Calculated properties

| Compound | Case | Theory | Remark | Result |
|---|---|---|---|---|
| ZrO2 in the tetragonal P42/nmc structure with La replacing 6.25% of the cations, charge-balanced by vacancies on 1.56% of the O sites | clamped to the polar phase's (111) plane at 0% biaxial strain, in its own lowest orientation, one quasi-random Zr30La2O63 cell | r2SCAN+rVV10 | not checked against measurements | ε∞ (mean) 5.04 |
| polar orthorhombic (Pca21) Hf0.5Zr0.5O2 with Ba on 6.25% of the cation sites and compensating vacancies on 3.12% of the O sites | stress-free, one quasi-random Hf15Zr15Ba2O62 cell | LDA | not checked against measurements | a-axis lattice parameter 5.240 Å; lattice parameter b 4.992 Å; lattice constant c 5.070 Å |
| clean NiAl(110) surface after uptake of 17.3 F atoms/nm² | reaction F(g) → F(surface), 0.92 nm² cell | r2SCAN+rVV10 | this method missed its lab check; a rebuilt layer, which a real surface needn't reach | mean differential reaction energy over the range from zero to this coverage -5.32 eV |
| non-crystalline In–Ga–Zn oxide with [In]:[Ga]:[Zn] = 5:1:6 | O atom (bonded to 2 In, 1 Ga and 1 Zn at 1.89 to 2.33 Å), defect-free, quenched sample 3 | HSE06 on r2SCAN geometries | such values missed their lab check; a learned potential made the glass | ¹⁷O quadrupole coupling constant (C_Q) 2.69 MHz |